vacuum-separated ZrO2 (001) slab containing 6 cation planes and constructed from the non-centrosymmetric orthorhombic structure (space group Pca2_1), polar axis along c, 1×2 cell of 53 Å² with 2 Gd on Zr sites in the middle layers, 1 O vacancy, and 2 each of OH⁻ added on the positive face and H⁺ on the negative face / one-shot HSE06 on r2SCAN+rVV10 orbitals and geometries (remark: not checked against measurements; the doped film is only metastable; sensitive to the arrangement of H; the k-mesh can miss a band edge; 4f levels left out) / ionization energy at the positive polar face 7.31 eV / IE of the P⁻ face 7.80 eV / depth of the conduction band minimum below the vacuum level of the positive polar face 2.13 eV / EA (negative polar face) 2.62 eV / calculated E_gap (counting any surface states) 5.18 eV
substrate-free TiO2 film (tetragonal rutile, P42/mnm) with (001) orientation and 10 layers of cations, 2×2 supercell, 3 × (O adsorbed as peroxide) per 84 Å² cell on each surface / r2SCAN+rVV10 (remark: not checked against measurements; the k-mesh can miss a band edge) / IP (average of both sides) 6.87 eV / E_vac − E_CBM averaged over both faces 4.71 eV / calculated E_gap (counting any surface states) 2.15 eV
unsupported (112) nanosheet comprising 8 cationic layers of t-HfO2 (P42/nmc), indexing cell 3.6 Å × 3.6 Å × 5.2 Å, H2O uptake of 2 per 36 Å² per side / r2SCAN+rVV10 (remark: not checked against measurements; it may have no barrier to the lower form; sensitive to the arrangement of H; only metastable; the k-mesh can miss a band edge) / IP (average of both sides) 6.97 eV / E_vac − E_CBM averaged over both faces 1.62 eV / calculated E_gap (counting any surface states) 5.35 eV
a free-standing (001) film of 6 cation layers cut from polar orthorhombic (Pca21) ZrO2, polar axis c, 1×2 cell, with 2 × (OH⁻ added on the positive face and H⁺ added on the negative face), doped with 2 Lu for Zr and 1 O vacancy per 53 Å² cell, dopants in the middle layers / one-shot HSE06 on r2SCAN+rVV10 orbitals and geometries (remark: not checked against measurements; the doped film is only metastable; sensitive to the arrangement of H; the k-mesh can miss a band edge; 4f levels left out) / ionization energy at the positive polar face 7.35 eV / IE of the P⁻ face 7.82 eV / depth of the conduction band minimum below the vacuum level of the positive polar face 2.14 eV / EA (negative polar face) 2.61 eV / calculated E_gap (counting any surface states) 5.21 eV
vacuum-separated ZrO2 (011) slab containing 6 cation planes and constructed from the non-centrosymmetric orthorhombic structure (space group Pca2_1), polar axis along c, clean surfaces / r2SCAN+rVV10 (remark: not checked against measurements; it may have no barrier to the lower form; only metastable; the k-mesh can miss a band edge) / ionization energy at the positive polar face 5.21 eV / IE of the P⁻ face 6.28 eV / depth of the conduction band minimum below the vacuum level of the positive polar face 1.75 eV / EA (negative polar face) 2.81 eV / calculated E_gap (counting any surface states) 3.46 eV
a free-standing (101) film of 6 cation layers cut from anatase (I41/amd) TiO2, 2×1 cell, bare, doped with 2 Al for Ti and 1 O vacancy per 39 Å² cell, dopants in the middle layers / r2SCAN+rVV10 (remark: not checked against measurements; the k-mesh can miss a band edge) / IE (higher-E_vac face) 7.79 eV / ionization energy of the surface with the lower vacuum level 7.63 eV / higher-vacuum-level-side electron affinity 5.07 eV / lower-vacuum-level-side electron affinity 4.91 eV / calculated E_gap (counting any surface states) 2.72 eV
vacuum-separated ZrO2 (001) slab containing 6 cation planes and constructed from the non-centrosymmetric orthorhombic structure (space group Pca2_1), polar axis along c, 1×2 cell of 53 Å² with 1 Zn on Zr sites in the middle layers, 1 O vacancy, and 2 each of OH⁻ added on the positive face and H⁺ on the negative face / one-shot HSE06 on r2SCAN+rVV10 orbitals and geometries (remark: not checked against measurements; the doped film is only metastable; sensitive to the arrangement of H; the k-mesh can miss a band edge) / ionization energy at the positive polar face 7.26 eV / IE of the P⁻ face 7.88 eV / depth of the conduction band minimum below the vacuum level of the positive polar face 2.13 eV / EA (negative polar face) 2.74 eV / calculated E_gap (counting any surface states) 5.13 eV
free-standing (001) slab of antipolar orthorhombic (Pbca) Hf0.5Zr0.5O2 with 2 cation layers, indices in the a, b, c = 10.0, 5.2, 5.1 Å setting, Hf/Zr alternating plane by plane, adsorbate-free / one-shot HSE06 on r2SCAN+rVV10 orbitals and geometries (remark: not checked against measurements; the film left that phase as it relaxed, and what it became depends on the search; the k-mesh can miss a band edge) / IP (average of both sides) 8.88 eV / E_vac − E_CBM averaged over both faces 2.55 eV / calculated E_gap (counting any surface states) 6.33 eV
isolated slab with 6 metal-atom layers built from bulk P21/c Hf0.5Zr0.5O2 in the (001) orientation, alternate Hf and Zr planes, 2×1 cell, no passivation, 1 Ba for Hf and 1 V_O per 53 Å² of cell area, dopants just beneath the outermost cation layer of the face with the lower vacuum level before doping / r2SCAN+rVV10 (remark: not checked against measurements; the k-mesh can miss a band edge) / IE at the face with the higher vacuum level in the undoped film 8.11 eV / vacuum level minus VBM at the face whose vacuum level was lower before doping 7.28 eV / EA of the face with the higher vacuum level before doping 3.81 eV / EA of the face with the lower vacuum level before doping 2.99 eV / calculated E_gap (counting any surface states) 4.30 eV
unsupported (0001)-oriented slab of 6 cation layers from the P-3m1 hexagonal polymorph of La2O3, surface cell repeated 2 by 2, nothing adsorbed, indexed using cell edges of 3.9, 3.9 and 6.1 Å / r2SCAN+rVV10 (remark: not checked against measurements; the k-mesh can miss a band edge) / IP (average of both sides) 5.73 eV / E_vac − E_CBM averaged over both faces 1.34 eV / calculated E_gap (counting any surface states) 4.39 eV
isolated slab with 6 metal-atom layers built from bulk P21/c ZrO2 in the (-111) orientation, bare, 1 Ta_Zr + 1 N_O per 44 Å² cell, dopants in the second cation layer / one-shot HSE06 on r2SCAN+rVV10 orbitals and geometries (remark: not checked against measurements; the k-mesh can miss a band edge) / ionization energy (IE) on the side nearer the dopant atoms 7.52 eV / IE (face away from the dopants) 7.40 eV / electron affinity of the surface near the dopants 2.62 eV / electron affinity of the far surface 2.50 eV / calculated E_gap (counting any surface states) 4.90 eV
isolated slab with 6 metal-atom layers built from bulk P21/c ZrO2 in the (111) orientation, bare, 1 Ti substituting Zr per 49 Å² of cell area, dopants in the subsurface cation layer / r2SCAN+rVV10 (remark: not checked against measurements; the k-mesh can miss a band edge) / ionization energy (IE) on the side nearer the dopant atoms 7.11 eV / IE (face away from the dopants) 6.98 eV / electron affinity of the surface near the dopants 3.68 eV / electron affinity of the far surface 3.55 eV / calculated E_gap (counting any surface states) 3.43 eV
vacuum-separated HfO2 (111) slab containing 6 cation planes and constructed from the non-centrosymmetric orthorhombic structure (space group Pca2_1), polar axis c, with 1 × (OH⁻ added on the positive face and H⁺ added on the negative face), doped with 1 Si for Hf per 45 Å² cell, dopants in the outermost cation layer at the polarization's negative face / one-shot HSE06 on r2SCAN+rVV10 orbitals and geometries (remark: not checked against measurements; includes a lasting rearrangement of the host; sensitive to the arrangement of H; the k-mesh can miss a band edge) / ionization energy at the positive polar face 7.28 eV / IE of the P⁻ face 7.62 eV / depth of the conduction band minimum below the vacuum level of the positive polar face 1.92 eV / EA (negative polar face) 2.26 eV / calculated E_gap (counting any surface states) 5.36 eV
substrate-free GeO2 film (tetragonal rutile, P42/mnm) with (110) orientation and 6 layers of cations, dopants in the second cation layer: 2 Sc for Ge and 1 O vacancy in a bare 2×1 cell of 36 Å² / one-shot HSE06 on r2SCAN+rVV10 orbitals and geometries (remark: not checked against measurements; the k-mesh can miss a band edge) / ionization energy (IE) on the side nearer the dopant atoms 6.92 eV / IE (face away from the dopants) 9.06 eV / electron affinity of the surface near the dopants 4.94 eV / electron affinity of the far surface 7.08 eV / calculated E_gap (counting any surface states) 1.98 eV
unsupported (100) thin film of fluorite-structured CeO2 (Fm-3m) with 6 cation layers, double-sided HF adsorption, 3 per side per 29 Å² cell / one-shot HSE06 on r2SCAN+rVV10 orbitals and geometries (remark: not checked against measurements; some molecules are loosely bound and turn easily; sensitive to the arrangement of H; the k-mesh can miss a band edge) / IP (average of both sides) 8.29 eV
free-standing (001) slab of antipolar orthorhombic (Pbca) ZrO2 with 6 cation layers, indices based on a 10.1 × 5.3 × 5.1 Å unit cell, no adsorbates, 2 La_Zr + 1 V_O per 53 Å² cell, dopants at the slab center / one-shot HSE06 on r2SCAN+rVV10 orbitals and geometries (remark: not checked against measurements; the doped film is only metastable; the k-mesh can miss a band edge) / IE (higher-E_vac face) 7.79 eV / ionization energy of the surface with the lower vacuum level 7.30 eV / higher-vacuum-level-side electron affinity 2.97 eV / lower-vacuum-level-side electron affinity 2.49 eV / calculated E_gap (counting any surface states) 4.82 eV
freestanding MgO thin film with (100) surfaces and 7 cation layers derived from the Fm-3m rocksalt structure, 3×3 cell, bare, 1 Sr_Mg per 79 Å² cell, dopants in the middle layers / r2SCAN+rVV10 (remark: not checked against measurements; the k-mesh can miss a band edge) / IP (average of both sides) 5.46 eV / E_vac − E_CBM averaged over both faces 1.21 eV / calculated E_gap (counting any surface states) 4.25 eV
vacuum-separated Hf0.5Zr0.5O2 (111) slab containing 6 cation planes and constructed from the non-centrosymmetric orthorhombic structure (space group Pca2_1), c polar axis, Hf and Zr ordered in alternate planes, 1×2 lateral cell, 2 pairs of OH⁻ (positive face) and H⁺ (negative face), 2 La at Hf sites plus 1 O vacancy per 91 Å² cell, dopants in the surface cation layer of the negative face / one-shot HSE06 on r2SCAN+rVV10 orbitals and geometries (remark: not checked against measurements; includes a lasting rearrangement of the host; sensitive to the arrangement of H; the k-mesh can miss a band edge) / ionization energy at the positive polar face 7.35 eV / IE of the P⁻ face 6.15 eV / depth of the conduction band minimum below the vacuum level of the positive polar face 2.10 eV / EA (negative polar face) 0.91 eV / calculated E_gap (counting any surface states) 5.25 eV
isolated AlN(10-10) slab of 6 cation planes built from the P6_3mc wurtzite phase, 3×2 cell, bare, 1 Sc_Al per 92 Å² cell, dopants in the second cation layer / one-shot HSE06 on r2SCAN+rVV10 orbitals and geometries (remark: not checked against measurements; the k-mesh can miss a band edge) / ionization energy (IE) on the side nearer the dopant atoms 6.35 eV / IE (face away from the dopants) 6.46 eV / electron affinity of the surface near the dopants 2.44 eV / electron affinity of the far surface 2.55 eV / calculated E_gap (counting any surface states) 3.91 eV
a free-standing (110) film of 6 cation layers cut from rutile (P42/mnm) TiO2, 2×1 cell, bare, doped with 1 Si for Ti per 38 Å² cell, dopants in the middle layers / one-shot HSE06 on r2SCAN+rVV10 orbitals and geometries (remark: not checked against measurements; the k-mesh can miss a band edge) / IE (higher-E_vac face) 8.31 eV / ionization energy of the surface with the lower vacuum level 8.14 eV
a free-standing (001) film of 6 cation layers cut from monoclinic (P21/c) HfO2, 2×1 cell, bare, doped with 2 Nd for Hf and 1 O vacancy per 53 Å² cell, dopants in the second cation layer / r2SCAN+rVV10 (remark: not checked against measurements; the k-mesh can miss a band edge; 4f levels left out) / ionization energy (IE) on the side nearer the dopant atoms 6.38 eV / IE (face away from the dopants) 7.41 eV / electron affinity of the surface near the dopants 2.70 eV / electron affinity of the far surface 3.72 eV / calculated E_gap (counting any surface states) 3.68 eV
vacuum-separated HfO2 (111) slab containing 6 cation planes and constructed from the non-centrosymmetric orthorhombic structure (space group Pca2_1), polarization ∥ c, OH⁻ on +P and H⁺ on −P, 1 of each per 45 Å² cell, with 2 Y_Hf and 1 O vacancy, dopants placed mid-slab / r2SCAN+rVV10 (remark: not checked against measurements; sensitive to the arrangement of H; the k-mesh can miss a band edge) / ionization energy at the positive polar face 6.52 eV / IE of the P⁻ face 5.95 eV / depth of the conduction band minimum below the vacuum level of the positive polar face 2.14 eV / EA (negative polar face) 1.57 eV / calculated E_gap (counting any surface states) 4.39 eV